Calculated properties

Q: What does one-shot HSE06 on r2SCAN+rVV10 orbitals and geometries give for the 4-cation-layer free-standing (0001) slab of hexagonal wurtzite AlN (P63mc) (2 by 2 cell, the positive face taking up 3 F⁻ and the negative face the same number of H⁺ for every 33 Å²) (remark: not checked against measurements)?
A: The surface energy γ (mean of both faces, relative to the crystal and free HF at 0 K) is -0.05 J/m2 and the energy with respect to bulk wurtzite (P63mc) and gas-phase HF at 0 K is -13.2 meV per cation.

Q: What does r2SCAN+rVV10 give for a substrate-free Hf0.5Zr0.5O2 film 5 cation layers thick, cut parallel to the (-111) plane of the monoclinic P21/c crystal (Hf and Zr on alternating planes, each surface covered with 6 H2O per 44 Å² cell) (remark: this method missed its lab check)?
A: The surface energy γ (mean of both faces, relative to the crystal and free H2O at 0 K) is -0.96 J/m2 and the binding energy per adsorbed H2O relative to the pristine film (negative for favorable binding) is -1.093 eV.

Q: What does PBEsol on r2SCAN+rVV10 geometries give for an unsupported (110) nanosheet comprising 5 cationic layers of t-ZrO2 (P42/nmc) (Miller indices referred to a 3.6 × 3.6 × 5.2 Å cell, clean surface, symmetry-constrained) (remark: not checked against measurements; keeps its phase only while its symmetry is held)?
A: The surface energy γ (mean of both faces) is 1.90 J/m2, the energy above the bulk monoclinic (P21/c) polymorph is 706.6 meV per cation and the vacuum-level difference ΔE_vac between the two sides (absolute value) is 0.00 eV.

Task: estimate the one-shot HSE06 on r2SCAN+rVV10 orbitals and geometries result for a free-standing (100) slab of antipolar orthorhombic (Pbca) HfO2 with 6 cation layers (10.0 × 5.2 × 5.0 Å cell setting, bare surfaces, lateral lattice parameters relaxed, areas from the unrelaxed slab) (remark: not checked against measurements).
Answer: surface energy γ (mean of both faces) 1.94 J/m2, energy above the bulk monoclinic (P21/c) polymorph 587.1 meV per cation and bulk energy of the parent phase with respect to monoclinic P21/c bulk 56.9 meV per cation

Task: estimate the LDA on r2SCAN+rVV10 geometries result for a free-standing TiO2(110) thin film (rutile, P42/mnm, 4 cation layers) (2×1 in-plane cell, NH takes the place of 2 of the oxygen atoms per 38 Å² of each surface) (remark: not checked against measurements).
Answer: surface energy γ (mean of both faces, relative to the crystal and free NH3 and H2O at 0 K) 1.55 J/m2 and total-energy change per substitution of NH for O on the bare film, with uptake of NH3 and release of H2O (negative when energetically favoured) 0.931 eV